Calculated properties

Task: estimate the DFT-PBEsol result for a neutral Mn-on-vanadium antisite (Mn_V) in Al2Ir2Mn2VTa (P-4m2) (supercell size: 32 atoms).
Answer: density of states within about 0.4 eV of the Fermi energy 0.328 states/eV per atom, electron spin polarization in an energy window around EF 19.01 %, net spin magnetization integrated over the cell 1.909 μB and largest on-site spin moment 2.546 μB

Task: estimate the DFT-PBEsol result for a (001)-oriented slab of AuTa4 (slab thickness ca. 11 Å, Miller indices {110} in the underlying cubic lattice, Mo substitution at the outermost Ta positions).
Answer: calculated energy band gap 0.00 eV

Q: What does r2SCAN+SOC give for the (110) surface plane of CuPd3Pt2 (P4/mmm) (7.8 Å slab) (remark: doubtful: it includes the strain energy of another functional's geometry)?
A: The surface energy is 1.84 J/m2.

Task: estimate the DFT-PBEsol result for AuTi2 (I4/mmm).
Answer: heat of formation -0.37 eV per atom

Q: What does rev-vdW-DF2 give for a (001) film of ScZr8 (about 9 Å thick, with Hf for the outermost Sc)?
A: The density of states within about 0.2 eV of the Fermi energy is 1.935 states/eV per atom.

Q: What does DFT-HSE06 give for CuGaOs2LaC (P4mm)?
A: The density of states within about 0.4 eV of the Fermi energy is 0.361 states/eV per atom and the mixing energy relative to LaOs2Ga2C and LaOs2Cu2C in the P4/mmm structure is -85.81 meV per atom.

Task: estimate the DFT-HSE06 result for a La-for-Sr substitution (La_Sr) (15-fold site) in Sn3PtSr3 (P-1) (substitution level 1/12) (remark: doubtful: the average over energy may be far from the value at the Fermi level itself, and can even change the other way).
Answer: density of states within about 0.4 eV of the Fermi energy 0.321 states/eV per atom

Q: What does DFT-r2SCAN give for a neutral Pd vacancy in MgZrPd2 (P4/mmm) (32-atom cell)?
A: The density of states within about 0.4 eV of the Fermi energy is 0.691 states/eV per atom.

Q: What does DFT-HSE06 give for Sn substituting for Sb (next to 1 Al, 2 Ga and 1 In) in InGa4AlSb6 (P2) (1 in 24)?
A: The calculated highest occupied to lowest unoccupied eigenvalue gap is 0.000 eV.

Q: What does DFT-HSE06 give for a Cr-for-Mo substitution (Cr_Mo) (site 1 of 2) in Mo2W3TaN6 (P3m1) (25% Cr-doped)?
A: The density of states within about 0.4 eV of the Fermi energy is 0.472 states/eV per atom, the electron spin polarization in an energy window around EF is 3.67 % and the net spin magnetization integrated over the cell is 2.549 μB.

Q: What does PET-OMat-S+D3(BJ) (machine-learned potential) give for BeCdSi2P4 (I-4)?
A: The elastic stiffness coefficient c44 is 66.83 GPa, the highest Γ-point phonon frequency of the simulation cell is 544.9 1/cm, the Voigt-Reuss-Hill Poisson ratio ν_VRH is 0.260, the longitudinal sound velocity vl (polycrystalline) is 6.817 km s⁻¹, the vt (polycrystal) is 3.882 km s⁻¹ and the Debye characteristic temperature from elastic data is 486.0 K.

Q: What does PET-OMat-S (machine-learned potential) give for Cu substituting for Si in orthorhombic BeSiN2 (Pna21) (1 in 8)?
A: The ΔE_sub is 7.63 eV.